Calculated properties

## AlBN2 [P2]
r²SCAN results
electronic permittivity by r2SCAN: 4.26

## BO6SbTe [No. 143]
r²SCAN results
electronic permittivity by r2SCAN: 3.85

## As3Ga3Si2 [No. 160]
r²SCAN results
electronic permittivity by r2SCAN: 12.38

## Be3CaO7Te [No. 186]
r²SCAN results
electronic permittivity by r2SCAN: 3.53

## Sr2Sn2V4WMoO22 [P1]
r²SCAN results
electronic permittivity by r2SCAN: 3.92

## yttrium tungsten oxide Y2W3O12 [No. 15]
r²SCAN results
electronic permittivity by r2SCAN: 3.87

## Be3GeMgN4 [No. 156]
r²SCAN results
electronic permittivity by r2SCAN: 4.94

## S2SeTeW2 [No. 38]
r²SCAN results
electronic permittivity by r2SCAN: 11.61

## PtSSi [No. 160]
r²SCAN results
electronic permittivity by r2SCAN: 13.67

## LaInS2 [R-3m]
r²SCAN results
electronic permittivity by r2SCAN: 7.17

## yttrium bismuth oxide YBiO4 [No. 13]
r²SCAN results
electronic permittivity by r2SCAN: 5.54

## AlSi2P [R3m]
r²SCAN results
electronic permittivity by r2SCAN: 9.69

## bismuth gallium oxide BiGaO3 [No. 26]
r²SCAN results
electronic permittivity by r2SCAN: 5.15

## BeCP2 [No. 122]
r²SCAN results
electronic permittivity by r2SCAN: 9.80

## zinc beryllium selenide ZnBeSe2 [No. 122]
r²SCAN results
electronic permittivity by r2SCAN: 5.99

## ordered AlSb0.25As0.75 [No. 31]
r²SCAN results
electronic permittivity by r2SCAN: 8.78